Simulation summary

Formula; Space group; System; Theory; Remark; Result
Zr3N2; R-3c; -; DFT-PBE; -; N(E) within ~0.2 eV of EF 0.410 states/eV per atom
Ni2InSb; Pmn21; -3% axial strain in the [010] direction; DFT-PBE; -; N(E) within ~0.2 eV of EF 0.327 states/eV per atom
HfTaSnS6; P3m1; at 2 GPa; MS2; -; N(E) within ~0.2 eV of EF 0.244 states/eV per atom
Ni4AgZn5; P4/mmm; -; DFT (LDA); -; N(E) within ~0.2 eV of EF 0.348 states/eV per atom
TaGe2; P6222; (0001) plane strained biaxially by +2.25%, remaining dimensions unchanged; DFT-PBE; -; N(E) within ~0.2 eV of EF 0.365 states/eV per atom
PtCu2; P-3m1; -; revPBE; -; "N(E) within ~0.2 eV of EF 0.382 states/eV per atom; mean Fermi velocity ⟨vF⟩ 7.926 10⁵ m/s"
θ-CuGa2; P4/mmm; -1.5% equibiaxial strain in (001); DFT-PBEsol; -; "N(E) within ~0.2 eV of EF 0.256 states/eV per atom; mean Fermi velocity ⟨vF⟩ 10.95 10⁵ m/s; strain-induced change in total energy 3.708 meV/atom; average of the two in-plane principal stresses (tension taken as positive) -2.542 GPa"
VNbO4; P-4m2; same cell size and shape as LuNbO4; DFT-PBEsol; -; "N(E) within ~0.2 eV of EF 0.379 states/eV per atom; spin polarization near the Fermi level 87.98 %"
Au5Sn; R32; on the lattice of Au5Ga; DFT (LDA); -; N(E) within ~0.2 eV of EF 0.252 states/eV per atom
Pd2Si; Fm-3m; +1.5% biaxial strain in the (001) plane, other dimensions held; DFT (LDA); -; "N(E) within ~0.2 eV of EF 0.564 states/eV per atom; mean Fermi velocity ⟨vF⟩ 5.723 10⁵ m/s"
Pb2CdFeO4; Pmmm; -; DFT-PBEsol; -; "N(E) within ~0.2 eV of EF 0.293 states/eV per atom; spin polarization near the Fermi level -66.24 %; maximum local spin moment 2.835 μ_B"
Ti2PdPtSi4; Pm; same cell size and shape as Ti2PdNiSi4; DFT-PBE; doubtful; N(E) within ~0.2 eV of EF 0.242 states/eV per atom
CoNiAl2; Pmc21; -; DFT-PBEsol; -; N(E) within ~0.2 eV of EF 0.648 states/eV per atom
In2P3; C2/m; -; DFT-PBE; -; N(E) within ~0.2 eV of EF 0.257 states/eV per atom
Ti4Co5Ni; P4/mmm; -; DFT-PBE; doubtful; "N(E) within ~0.2 eV of EF 1.085 states/eV per atom; maximum local spin moment 0.982 μ_B"
YGaN2; P4/mmm; -; rSCAN; doubtful; N(E) within ~0.2 eV of EF 0.095 states/eV per atom
Pt2Pd2GeSi3; Pm; -; SCAN; -; N(E) within ~0.2 eV of EF 0.256 states/eV per atom
FeCo4; C2/m; +2% axial strain in the [100] direction; optB88-vdW; -; "N(E) within ~0.2 eV of EF 1.039 states/eV per atom; spin polarization near the Fermi level -64.69 %; maximum local spin moment 2.541 μ_B"
PtPd2NiSi4; P4mm; -; DFT-PBEsol; doubtful: the k-mesh, or the interpolation on it, may be too coarse; N(E) within ~0.2 eV of EF 0.265 states/eV per atom
LiCaAlP2; Pmmm; (001) plane strained biaxially by -2.25%, remaining dimensions unchanged; PBEsol+D3; -; N(E) within ~0.2 eV of EF 0.493 states/eV per atom
AuAg2Sn; Amm2; same cell size and shape as AuCu2Sn; PW91; -; N(E) within ~0.2 eV of EF 0.242 states/eV per atom
W2As3; C2/m; -; rSCAN; -; N(E) within ~0.2 eV of EF 0.329 states/eV per atom
LaTi3Si4; Pm; -2.4% equibiaxial strain in (010); revPBE; -; N(E) within ~0.2 eV of EF 0.591 states/eV per atom
TiPtSe4; P-3m1; -; DFT-r2SCAN; -; N(E) within ~0.2 eV of EF 0.218 states/eV per atom
Cd5ZnP2BiAs; Amm2; -; LDA (VWN); -; N(E) within ~0.2 eV of EF 0.111 states/eV per atom
NbOS; -; sheet, +2.4% biaxial strain in its plane; DFT-PBEsol; -; "N(E) within ~0.2 eV of EF 1.187 states/eV per atom; strain-induced change in total energy 19.68 meV/atom; mean in-plane 2D stress (positive = tensile) 4.509 N/m"
MnPtAgPb; F-43m; -; DFT (LDA); -; "N(E) within ~0.2 eV of EF 0.424 states/eV per atom; mean Fermi velocity ⟨vF⟩ 5.547 10⁵ m/s; spin polarization near the Fermi level -17.79 %; maximum local spin moment 3.708 μ_B"
GaTiO3; Pm-3m; -; DFT-r2SCAN; -; N(E) within ~0.2 eV of EF 0.288 states/eV per atom
Co4Pd3Ni; Amm2; (001) plane strained biaxially by -3%, remaining dimensions unchanged; DFT-PBEsol; -; "N(E) within ~0.2 eV of EF 0.939 states/eV per atom; spin polarization near the Fermi level -68.32 %; maximum local spin moment 1.765 μ_B; average of the two in-plane principal stresses (tension taken as positive) -17.89 GPa"
hcp Zn; P63/mmc; at 2 GPa; SCAN; -; "N(E) within ~0.2 eV of EF 0.165 states/eV per atom; mean Fermi velocity ⟨vF⟩ 15.04 10⁵ m/s"
WTi4C5; R-3m; (10-10) plane strained biaxially by +3%, remaining dimensions unchanged; DFT-PBE; -; "N(E) within ~0.2 eV of EF 0.250 states/eV per atom; strain-induced change in total energy 35.45 meV/atom; average of the two in-plane principal stresses (tension taken as positive) 17.41 GPa"
Pd2Pb3; P-3m1; -; DFT-PBE; -; N(E) within ~0.2 eV of EF 0.446 states/eV per atom